Task: estimate the r2SCAN+rVV10 result for orthorhombic PdGaS3 (Imm2).
Answer: density 4.16 g cm⁻³, E_hull (compound itself excluded from the hull) 61 meV/atom and cohesive energy of the solid 3.89 eV/atom

Task: estimate the DFT-r2SCAN result for Sr2Zn2SiN4 (P-1).
Answer: density 4.76 g cm⁻³, E_hull (compound itself excluded from the hull) 143 meV/atom and cohesive energy of the solid 4.09 eV/atom